a single Ru adatom on Cu(111) with Mn in a quarter of its top layer by PBEsol (remark: functionals disagree on its spin; the added element's arrangement is assumed) → distance to the nearest Mn atom (at its lowest site) 2.02 Å, height above the clean surface's outermost atom (at its lowest site) 1.53 Å, Bader charge (at its lowest site) -0.14 e, magnitude of its Hirshfeld spin moment (at its lowest site) 0.31 μB